Computed values

We ran MS2 on Hf1 O8 Ta2 V1 (C222, #21) (at p = 9 GPa) and found that its electronic density of states near the Fermi level (within about 0.4 eV) is 0.210 states/eV per atom, its spin polarisation near the Fermi level is 74.88 % and its maximum atom-resolved spin moment is 2.292 μB.

We ran r2SCAN on Cu5 Ni6 Rh1 (Immm, #71) and found that its electronic density of states near the Fermi level (within about 0.4 eV) is 1.002 states/eV per atom, its spin polarisation near the Fermi level is -50.63 % and its maximum atom-resolved spin moment is 0.622 μB.

We ran LDA on Cu1 Mo1 O4 (P4/nbm, #125) and found that its electronic density of states near the Fermi level (within about 0.4 eV) is 0.943 states/eV per atom and its maximum atom-resolved spin moment is 0.000 μB.

We ran r²SCAN+D3(BJ) on C<sub>2</sub>H<sub>10</sub>N<sub>2</sub>Te<sub>5</sub> (P2<sub>1</sub>2<sub>1</sub>2, #18) and found that its electronic density of states near the Fermi level (within about 0.4 eV) is 0.139 states/eV per atom.

We ran HSEsol on W<sub>6</sub>Fe<sub>7</sub> μ phase and found that its electronic density of states near the Fermi level (within about 0.4 eV) is 0.506 states/eV per atom, its spin polarisation near the Fermi level is 0.58 % and its maximum atom-resolved spin moment is 2.984 μB.

When Bi8 P2 Se3 Te1 (Pm, #6) is calculated with rev-vdW-DF2, the electronic density of states near the Fermi level (within about 0.4 eV) is 0.447 states/eV per atom.

When Bi5SiS5 (C2/m) is calculated with LDA (VWN), the electronic density of states near the Fermi level (within about 0.4 eV) is 0.373 states/eV per atom.

When Ag3 Au2 Mg2 Pd5 (Cm, #8) is calculated with HSEsol, the electronic density of states near the Fermi level (within about 0.4 eV) is 0.255 states/eV per atom.

We ran optPBE-vdW on Co4 Ga3 V1 (Cmcm, #63) and found that its electronic density of states near the Fermi level (within about 0.4 eV) is 0.744 states/eV per atom, its spin polarisation near the Fermi level is 29.59 % and its maximum atom-resolved spin moment is 0.530 μB.

When Al7 Cu6 Ni1 (P2/m, #10) is calculated with HSE06 (remark: doubtful), the electronic density of states near the Fermi level (within about 0.4 eV) is 0.171 states/eV per atom.

When Mg2Pt9Ni (P4/mmm) is calculated with r2SCAN, the electronic density of states near the Fermi level (within about 0.4 eV) is 0.934 states/eV per atom, the Voigt–Reuss–Hill shear modulus is 87.22 GPa, the Young's modulus E in the Hill approximation is 231.5 GPa, the stiffness matrix element C11 is 303.3 GPa, the stiffness matrix element C12 is 184.2 GPa and the stiffness matrix element C13 is 181.9 GPa.

When Cd1 La5 S8 (I-4, #82) is calculated with BLYP, the electronic density of states near the Fermi level (within about 0.4 eV) is 0.348 states/eV per atom.

When Ni1 S4 Ti2 (C2/m, #12) is calculated with HISS, the electronic density of states near the Fermi level (within about 0.4 eV) is 0.271 states/eV per atom.

When Sn2 W1 (Fddd, #70) is calculated with LDA, the electronic density of states near the Fermi level (within about 0.4 eV) is 0.460 states/eV per atom.

We ran N12 on Pt2 Si3 (P-4c2, #116) and found that its electronic density of states near the Fermi level (within about 0.4 eV) is 0.391 states/eV per atom.

We ran PBEsol+D3(BJ) on Pd1 Sb2 Sc1 (P4/nmm, #129) and found that its electronic density of states near the Fermi level (within about 0.4 eV) is 0.575 states/eV per atom and its highest Γ-point phonon frequency of the simulation cell is 202.2 cm⁻¹.

When Hf3PtS4Te4 (P2/m) is calculated with rev-vdW-DF2, the electronic density of states near the Fermi level (within about 0.4 eV) is 0.332 states/eV per atom.

When Mo15 Ru1 (Pm-3m, #221) (keeping the Ta<sub>15</sub>Ru lattice) is calculated with PBEsol, the electronic density of states near the Fermi level (within about 0.4 eV) is 0.911 states/eV per atom.

When Hf3 S2 Se6 V1 (P3m1, #156) is calculated with MGGAC, the electronic density of states near the Fermi level (within about 0.4 eV) is 0.217 states/eV per atom, the spin polarisation near the Fermi level is 65.76 % and the maximum atom-resolved spin moment is 1.528 μB.

We ran PBEsol on C2 Ge2 Si3 (R3m, #160) (at p = 4.5 GPa) and found that its electronic density of states near the Fermi level (within about 0.4 eV) is 0.184 states/eV per atom.

When Ni2Au3CuSn6 (P-31c) is calculated with r2SCAN, the electronic density of states near the Fermi level (within about 0.4 eV) is 0.379 states/eV per atom.

We ran HSE06 on In8Bi2AsP3 (Pm) and found that its electronic density of states near the Fermi level (within about 0.4 eV) is 0.305 states/eV per atom.

When W2MoCrN4 (P-6m2) is calculated with r2SCAN, the electronic density of states near the Fermi level (within about 0.4 eV) is 0.531 states/eV per atom.

When Co1 Pt2 (Immm, #71) (parallel spin alignment) is calculated with LDA, the electronic density of states near the Fermi level (within about 0.4 eV) is 1.264 states/eV per atom, the spin polarisation near the Fermi level is -28.97 % and the maximum atom-resolved spin moment is 1.855 μB.